First-principles data

We ran optB88-vdW on rev-vdW-DF2 geometries on an ordered monolayer of the thiol C18H38S (R-SH → RS* + ½ H2, R = octadecyl) on clean Nb(110) single-crystal surface (coverage 4.34 molecules nm⁻², 1 per surface cell) (remark: not checked against measurements; noisy by about 0.05 eV) and found that its work function of the uncoated surface is 4.71 eV.

We ran rev-vdW-DF2 on an ordered monolayer of the carboxylic acid C7H6O2 (R-COOH → RCOO* + ½ H2, R = phenyl) on clean Ti(0001) single-crystal surface (coverage 4.49 molecules nm⁻², 2 per surface cell) (remark: not checked against measurements; r2SCAN+rVV10's magnetism here may be an artefact) and found that its work function of the uncoated surface is 4.60 eV.

When an ordered monolayer of the carboxylic acid C11H5F17O2 (R-COOH → RCOO* + ½ H2, R = 1H,1H,2H,2H-perfluorodecyl) on bare θ-TaN(0001), ending in Ta (coverage 3.36 molecules nm⁻², 1 per surface cell) is calculated with BEEF-vdW on rev-vdW-DF2 geometries (remark: not checked against measurements), the work function of the uncoated surface is 5.25 eV.

We ran rev-vdW-DF2 on an ordered monolayer of the phosphonic acid C12H11O3P (R-PO(OH)2 → RPO3H* + ½ H2, R = biphenyl-4-yl) on clean Ir(111) single-crystal surface (coverage 3.93 molecules nm⁻², 2 per surface cell) (remark: not checked against measurements) and found that its work function of the uncoated surface is 5.80 eV.

We ran optB88-vdW on rev-vdW-DF2 geometries on an ordered monolayer of C6H6O (R-OH → RO* + ½ H2, R = phenyl) on clean Mo(110) single-crystal surface (coverage 4.09 molecules nm⁻², 2 per surface cell) (remark: not checked against measurements; noisy by about 0.05 eV) and found that its work function of the uncoated surface is 4.85 eV.

When an ordered monolayer of the carboxylic acid C7H5F9O2 (R-COOH → RCOO* + ½ H2, R = 1H,1H,2H,2H-perfluorohexyl) on bare TiN(100) (3.74 molecules per nm², 2 per cell) is calculated with optB88-vdW on rev-vdW-DF2 geometries (remark: not checked against measurements; noisy by about 0.05 eV), the work function of the uncoated surface is 3.20 eV.

We ran rev-vdW-DF2 on an ordered monolayer of the thiol C7H8S (R-SH → RS* + ½ H2, R = benzyl) on clean Ag(111) single-crystal surface (coverage 3.97 molecules nm⁻², 2 per surface cell) (remark: not checked against measurements) and found that its work function of the uncoated surface is 4.80 eV.

We ran optB88-vdW on rev-vdW-DF2 geometries on an ordered monolayer of the phosphonic acid C11H23O3P (R-PO(OH)2 → RPO3H* + ½ H2, R = undec-10-enyl) on uncoated RuAl(110) substrate (coverage 3.19 molecules nm⁻², 2 per surface cell) (remark: not checked against measurements; r2SCAN+rVV10's magnetism here may be an artefact; noisy by about 0.05 eV) and found that its work function of the uncoated surface is 4.92 eV.

We ran r2SCAN+rVV10 on rev-vdW-DF2 geometries on an ordered monolayer of the phosphonic acid C18H39O3P (R-PO(OH)2 → RPO3H* + ½ H2, R = octadecyl) on bare Cu(110) (3.72 molecules per nm², 1 per cell) (remark: not checked against measurements) and found that its work function of the uncoated surface is 4.55 eV.

We ran optB88-vdW on rev-vdW-DF2 geometries on an ordered monolayer of the thiol C11H25NS (R-SH → RS* + ½ H2, R = 11-aminoundecyl) on clean Ni(111) single-crystal surface (coverage 4.81 molecules nm⁻², 1 per surface cell) (remark: not checked against measurements; noisy by about 0.05 eV) and found that its work function of the uncoated surface is 5.39 eV.

We ran optB88-vdW on rev-vdW-DF2 geometries on an ordered monolayer of the alcohol C18H38O (R-OH → RO* + ½ H2, R = octadecyl) on clean Pt(111) single-crystal surface (coverage 4.28 molecules nm⁻², 2 per surface cell) (remark: not checked against measurements; noisy by about 0.05 eV) and found that its work function of the uncoated surface is 6.00 eV.

When an ordered monolayer of the amine C18H39N (R-NH2 → RNH2*, R = octadecyl) on clean Al(111) single-crystal surface (coverage 4.84 molecules nm⁻², 1 per surface cell) is calculated with rev-vdW-DF2 (remark: not checked against measurements), the work function of the uncoated surface is 4.32 eV.

When an ordered monolayer of the carboxylic acid C12H22O2 (R-COOH → RCOO* + ½ H2, R = undec-10-enyl) on bare W(110) (4.72 molecules per nm², 1 per cell) is calculated with rev-vdW-DF2 (remark: not checked against measurements), the work function of the uncoated surface is 5.07 eV.

When an ordered monolayer of the carboxylic acid C7H6O2 (R-COOH → RCOO* + ½ H2, R = phenyl) on unpassivated (001) face of β-Mo2N (coverage 3.69 molecules nm⁻², 2 per surface cell) is calculated with optB88-vdW on rev-vdW-DF2 geometries (remark: not checked against measurements; r2SCAN+rVV10's magnetism here may be an artefact; noisy by about 0.05 eV), the work function of the uncoated surface is 4.15 eV.